Calculated properties

1. ZB GaAs, Si_As, [defect] = 1×10²⁰ cm⁻³, q = -1, ignoring scattering from mobile carriers: HSE06 (partly with r2SCAN force constants) + T-matrix and Boltzmann transport (remark: the same calculation in r2SCAN missed its lab check on dopants that give free carriers; the defect's scattering is probably a little low) phonon thermal conductivity at 200 K 59.4 W m-1 K-1, phonon thermal conductivity at 400 K 29.1 W m-1 K-1, phonon thermal conductivity at 600 K 18.9 W m-1 K-1
2. polar orthorhombic (Pca21) HfO2 with Sr on 3.12% of the cation sites and compensating vacancies on 1.56% of the O sites, (001) film under -1% biaxial strain, one quasirandom Hf31SrO63 supercell, lowest of the unconstrained polarization-reversal paths found, 32 f.u. reversed: HSE06 on r2SCAN+rVV10 geometries (remark: not checked against measurements; the path passes a structure below both polar states) energy barrier for polarization reversal 35.3 meV per formula unit
3. amorphous TiO2 film surface with an areal OH density of 4.1/nm², inhibitor layer of trimethoxy(propyl)silane (bound by Si(nPr)(OMe)3 + H* → SiC5H13O2* + CH4O), 1.46 nm² surface unit cell: HSE06-D3(BJ)//r2SCAN+rVV10 (remark: r2SCAN+rVV10 missed its lab check on layers' densities and losses; one patch of a glass that a learned potential made; sensitive to the site) reaction energy per newly adsorbed molecule as the surface density rises from 0 to 0.7 molecules/nm² -1.37 eV, reaction energy per newly adsorbed molecule as the surface density rises from 0.7 to 1.4 molecules/nm² -1.16 eV, reaction energy per newly adsorbed molecule as the surface density rises from 1.4 to 2 molecules/nm² -0.77 eV, reaction energy per newly adsorbed molecule as the surface density rises from 2 to 2.7 molecules/nm² -0.37 eV
4. antipolar Pbca HfO2 doped with 6.25 cat.% Si that successively fills adjacent cation planes perpendicular to the b axis of the polar phase, supercell of Hf30Si2O64, σij = 0 for all components: r2SCAN+rVV10 Bader charge of Si (average) 3.28 e, Bader charge of Hf (average) 2.73 e, Bader charge of O (average) -1.38 e
5. hydroxylated wurtzite ZnO(0001) surface with a bridging OH density of 5.6 nm⁻², reaction O-H* + SnMe4 → O-SnMe3* + CH4 (first ligand exchange), surface cell area 1.08 nm²: HSE06-D3(BJ)//r2SCAN+rVV10 (remark: r2SCAN+rVV10 missed its lab check on barriers; the polar slab has an unscreened field) activation barrier relative to the adsorbed state 0.69 eV, ΔE‡ measured from the infinitely separated reactants 0.01 eV, activation energy of the reverse reaction starting from the adsorbed products 1.21 eV, overall energy barrier including desorption (largest rise from any state to a later one) 0.73 eV
6. OH-containing amorphous SiO2 (OH/Si molar ratio 1/6, cell composition Si36O75H6), one Ne atom, deepest energy well in a single cell, centered 3.03 Å from the closest atom of the undisturbed matrix, with a closest contact of 3.04 Å between Ne and O: r2SCAN+rVV10 (remark: not checked against measurements; the glass is a bond-switching model) E_sol (vs. free gas, < 0 if bound) -0.16 eV, zero-point energy (ZPE) contribution to the energy of solution 0.01 eV
7. methyl-functionalized amorphous SiO2 (model of SiOCH) with 2.8 Si-CH3/nm² and 1.4 OH/nm², benzaldehyde adsorbed, 1.45 nm² surface unit cell: transition-state theory on ωB97M-V//r2SCAN+rVV10 (remark: not checked against measurements; a lower, reacted state exists; one patch of a glass that a learned potential made; the slab may have a lower form) Arrhenius activation energy of molecular desorption at 250 °C 0.78 eV, log10 of the rate coefficient for molecular desorption in s⁻¹ at 150 °C 8.3, log10 of the rate coefficient for molecular desorption in s⁻¹ at 250 °C 10.1, log10 of the rate coefficient for molecular desorption in s⁻¹ at 350 °C 11.3, log10 of the rate coefficient for molecular desorption in s⁻¹ at 450 °C 12.1
8. amorphous InGaZnO4 (a-InGaZnO4), O atom (bonded to 1 In and 2 Ga; 3.54 Å from the defect) at interstitial H (charge +1; as a hydroxyl; nearest metals Zn at 2.5 Å, Ga at 2.5 Å, In at 2.6 Å, In at 3.4 Å and In at 3.4 Å): LAK on r2SCAN geometries (remark: such values missed their lab check; a learned potential made the glass) electric quadrupole coupling constant C_Q of the O-17 nucleus -3.58 MHz
9. bare α-Al2O3(0001), recoil ejection of O from the surface, O atom 0.14 Å below the topmost atom, with 3 O-Al bonds to the surface, 14.14 eV recoil along the outward surface normal, 1.37 nm² cell, 0 K, single trajectory: r2SCAN molecular dynamics oxygen height increase Δh at 39.6 fs 3.55 Å, oxygen height increase Δh at 47.93 fs 4.02 Å, oxygen height increase Δh at 58.55 fs 4.54 Å, oxygen height increase Δh at 69.98 fs 5.04 Å, oxygen height increase Δh at 81.94 fs 5.53 Å
10. aniline adsorbed on bare Ge(100), with buckled dimers (p(2×2)), adsorbed as the whole molecule, 0.78 per square nanometre: r2SCAN+rVV10 (remark: this method missed its lab check) ΔE_ads (negative means binding) -1.33 eV
11. gas-phase dissociative electron attachment e⁻ + GeH2(OMe)2 → GeH2(OMe)⁻ + OCH3: ωB97M-V//ωB97X-D3(BJ) (remark: not checked against measurements) reaction threshold energy from thermochemistry at 0 K 1.96 eV
12. zircon-type HfSiO4, nearest-neighbor V_Hf–V_O pair, q = -2: r²SCAN (remark: such values missed their lab check, which had only other elements; the frozen core may make Hf's shifts 10 to 20% too large) initial-state ΔBE(Hf 4f) vs. defect-free crystal (single atom at r = 2.9 Å from defect center) -0.46 eV